Computed values

crystal & space group & case & theory & remark & result \\
\hline
Ti$_{5}$Si (titanium silicide) & R32 & (10$\bar{1}$0) facet, 8.6 Å thick film & MACE-MPA-0 (machine-learned potential) & - & surface formation energy 1.8 J/m² \\
CaSnO$_{3}$ (calcium tin oxide) & R$\bar{3}$ & Na$_{Ca}$, 1 of 8 replaced & r2SCAN meta-GGA & - & total spin magnetic moment of the cell 1 Bohr magnetons; max. atomic spin moment m$_{s}$ 0.088 Bohr magnetons \\
Ba$_{2}$HgAsSb & P2$_{1}$/m & - & GGA-PBEsol & - & polycrystalline shear modulus in the Voigt-Reuss-Hill approximation 13.57 GPa; VRH Young's modulus 34.95 GPa; VRH Poisson's ratio 0.288; speed of sound (longitudinal, polycrystalline) 2.683 km/s; aggregate shear-wave velocity V$_{S}$ 1.465 km/s; θ$_{D}$ from the mean sound velocity 148.3 K \\
BeCd$_{4}$SeS$_{4}$ & P1 & - & r2SCAN meta-GGA & - & avg. NN distance (S) 2.229 Å \\
intermetallic Y$_{2}$Co$_{3}$Rh & R$\bar{3}$m & - & SOGGA11 & not the ground state & electronic DOS in a window of about ±0.4 eV centered on the Fermi energy 1.196 states/eV per atom; spin polarization around the Fermi energy -42.52 %; max. atomic spin moment m$_{s}$ 1.238 Bohr magnetons \\
ZnSnPSb & Cc & - & r2SCAN meta-GGA & - & theoretical max. energy gap near E$_{F}$ 0.532 eV; theoretical energy separation between the highest filled and lowest empty states 0.532 eV \\
Cs$_{3}$CrF$_{6}$ (cesium chromium fluoride) & Fm$\bar{3}$m & - & PET-OMat-S (machine-learned potential) & - & mean atomic volume 22 A^3/atom \\
LaVOSe2 & C2/m & - & HSE06 hybrid DFT & - & electronic DOS in a window of about ±0.4 eV centered on the Fermi energy 0.025 states/eV per atom; spin polarization around the Fermi energy 89.66 %; max. atomic spin moment m$_{s}$ 1.935 Bohr magnetons \\